First-principles data

Q: What does r2SCAN meta-GGA give for trigonal AuGaSiF6 [#143]?
A: The E_form is -2.7 eV/atom.